Simulation summary

crystal, symmetry, system, method, result
CsKF2, No. 225, -, r2SCAN+rVV10, density 4.40 g/cm^3; energy relative to competing phases 96 meV atom⁻¹; cohesive energy per atom 3.72 eV/atom
CsPd2Se3, R-3m, -, r2SCAN+rVV10, density 5.86 g/cm^3; energy relative to competing phases 4 meV atom⁻¹; cohesive energy per atom 3.68 eV/atom
BaTh3P4, No. 221, -, DFT-PBEsol, net magnetization 0.00 Bohr magnetons per atom
(HF)4(ClF), No. 4, -, r2SCAN+D4, V/N 10.9 Å³ per atom
Ta2RuB2, No. 127, compare: unasked, BEEF-vdW, BEEF-vdW formation energy -0.676 eV/atom; BEEF-vdW ensemble standard deviation of the formation energy 0.099 eV/atom
TbAg2Si2, I4/mmm, -, DFT-r2SCAN, density 7.79 g/cm^3; energy relative to competing phases -12 meV atom⁻¹; DOS at the Fermi level 0.19 per eV per atom
TlSn2Cl5, No. 140, -, r2SCAN+rVV10, enthalpy of formation -1.24 eV/atom
Sr2C2I, C2/m, -, DFT-r2SCAN, net magnetization 0.00 Bohr magnetons per atom